The recoil ejection of Cl from the surface of (100) surface of TiN, initially bare, where 2.8 N per nm² are each replaced by 3 Cl (PKA: Cl with 3 Cl–Ti bonds to the surface, depth from topmost atom: 1.02 Å, direction: outward normal, cell: 0.71 nm², temperature: 0 K) was studied in r2SCAN molecular dynamics (remark: not checked against measurements; the fragment may still share charge with the slab where its flight was stopped), where its outward kinetic energy left to the Cl once it has escaped (estimated after a recoil of 5.088 eV) equals 0.00 eV. Within DD-PBE0 on r2SCAN geometries, Ir_i in amorphous HfAl₂O₅ (E_F = E_CBM − E_g/2) (remark: not checked against measurements; a learned potential made the glass) is found to have a most stable charge state of 1 e. The manganese interstitial in rutile germania was studied in r²SCAN, where its distance from the Mn atom to its nearest neighbour, O (charge +4) equals 1.80 Å, its distance from the Mn atom to its nearest neighbour, O (charge +3) equals 1.80 Å and its distance from the Mn atom to its nearest neighbour, O (charge +1) equals 1.87 Å. the reaction Al(N(CH3)2)2(acac)* → Al(N(CH3)2)(acac)* + N(CH3)2* on Al-terminated Ni2Al3(10-11) (acac: acetylacetonate) was studied in RPBE//rev-vdW-DF2 (remark: this method puts whole depositions too far uphill), where its reaction energy (each species adsorbed separately) equals -0.41 eV. polar o-ZrO₂ with 12.5% of the cations replaced by Ce (Zr₂₈Ce₄O₆₄ SQS (one configuration), (111) film strained biaxially by +2%, collective polarization reversal, o-t-o path) was studied in r2SCAN+rVV10, where its mean travel of the anions relative to the cations equals 0.477 Å and its effective charge of an anion over its travel equals -1.94 e. The recoil ejection of F from the surface of (100) surface of MgO, initially bare, where 0.7 O per nm² are each replaced by 2 F (T = 0 K, cell area A = 1.41 nm², E_recoil = 7.186 eV, outward and ⊥ surface, outermost F bound to 2 substrate Mg atoms, single trajectory) was studied in r2SCAN molecular dynamics, where its force pulling the F back (at 6.42 fs) equals 2.06 eV/Å, its force pulling the F back (at 13.35 fs) equals 2.04 eV/Å, its force pulling the F back (at 19.68 fs) equals 1.60 eV/Å, its force pulling the F back (at 27.95 fs) equals 1.02 eV/Å and its force pulling the F back (at 35.35 fs) equals 0.77 eV/Å. Within r2SCAN on HSE06 geometries, Al on Hf's site next to Ta on Hf's site in HfZrO4 (Pc) (polar orthorhombic phase, Hf and Zr in alternate (001) planes, charge -1, spin 1/2, about C1 symmetry, nucleus: Zr with 7 O at 2.08 to 2.29 Å, 3.39 Å from the atom with the most spin) (remark: not checked against measurements) is found to have a quadrupole coupling eQVzz/h of ⁹¹Zr of 31.3 MHz. the product complex of the gas-phase ligand exchange WOCl4 + In(CH3)3 → WO(CH3)Cl3 + In(CH3)2Cl (singlet) was studied in PW6B95-D3(BJ)//ωB97X-D3(BJ) (remark: not checked against measurements), where its enthalpy at 298 K relative to the separated reactants equals -134.6 kJ/mol. Within r²SCAN, a 2D PbSnSeTe sheet with the SnS prototype structure, Sn and Se on the upper face and Pb and Te on the lower face (in a form that is relaxed from a start with the two planes slid opposite ways, and the metals close together between the chalcogens, on the polar form's lattice) (remark: not checked against measurements) is found to have an energy relative to the polar form of 259.44 meV per 4-atom cell. Within rev-vdW-DF2, gaseous Mo(iPr-amd)(C5Me5)(C3H9NSi) (C3H9NSi has SMILES C[Si](C)(C)[N-2]) (from the solid, SG P21/c, 8 formula units in the primitive cell) is found to have a dipole moment of 2.23 D, a mean Mo-N bond length of 2.020 Å and a mean Mo-C bond length of 2.366 Å. Within optB88-vdW on rev-vdW-DF2 geometries, an ordered monolayer of the sulfonic acid C4H10O3S (R-SO3H → RSO3* + H*, R = butyl, H* on a surface anion) on bare (1̄11) surface of the monoclinic polymorph of ZrO₂ (molecular coverage 4.51 nm⁻², 2 per periodic cell) (remark: this kind of calculation missed its lab check; such changes were mostly too negative) is found to have a change in work function on coating (the step in the vacuum level, with no band bending) of -0.87 eV. a rearranged form of bare C54-TiSi₂(001), after adsorbing 7.7 F per nm² (surface area of 1.57 nm² per cell) was studied in rev-vdW-DF2//r2SCAN+rVV10 (remark: a rebuilt layer, which a real surface needn't reach), where its work function equals 5.04 eV and its change in work function from the unmodified surface equals 0.46 eV. Mn on Ti's site in anatase TiO2 (I41/amd) (charge -2, spin 5/2, about D2d symmetry, nucleus: Mn with 6 O at 2.05 to 2.19 Å, part of the defect and with the most spin) was studied in r2SCAN on HSE06 geometries, where its net spin on the atom (in its Voronoi cell) equals 4.406 electrons. Within collision-limit rate theory on PW6B95-D3(BJ)//ωB97X-D3(BJ), the gas-phase insertion pathway from Nb(CH₃)₃Cl₂ + SiCl₂ to Nb(SiCl₃)(CH₃)₃Cl (remark: the same calculation in ωB97M-V missed its lab check on rates; no saddle was found, and the real rate may be far lower; may be far slower at low pressure) is found to have a log10 of an upper bound on the rate constant in cm³ molecule⁻¹ s⁻¹ (100 °C, high-pressure limit) of -9.6, a log10 of an upper bound on the rate constant in cm³ molecule⁻¹ s⁻¹ (200 °C, high-pressure limit) of -9.5, a log10 of an upper bound on the rate constant in cm³ molecule⁻¹ s⁻¹ (300 °C, high-pressure limit) of -9.5 and a log10 of an upper bound on the rate constant in cm³ molecule⁻¹ s⁻¹ (400 °C, high-pressure limit) of -9.4. the activated complex in the gas-phase protolytic reaction between SiHI₂OCH₃ and CH₃OH that yields SiI₂(OCH₃)₂ and H₂ (singlet reaction channel) was studied in ωB97X-D3(BJ), where its H-H distance (forming bond) equals 1.10 Å and its H-H Mayer bond order (forming bond) equals 0.38. Within ωB97M-V/SMD//B3LYP-D4, the third transition state in the aqueous cleavage of the Ta-O bond of TaO(OH)2-OTaO(OH)2 (a cluster model of Ta2O5) by acetic acid (3 further explicit waters, etchant at 1 mol/L, a path on which the metal first binds the new group; at this point: H transfer) is found to have a Ta-O Wiberg bond order (bond to the leaving group) of 0.28, an intrinsic atomic orbital charge on the central Ta of 1.99 e and an intrinsic atomic orbital charge on the leaving O of -0.74 e.